DFT results

Q: What does sX-LDA give for GeSi5 in Imm2 (ε_[001] = +3%, uniaxial)?
A: The theoretical E_gap is 0.59 eV.

Q: What does HSE give for PtV5 in P-1?
A: The theoretical E_gap is 0.00 eV.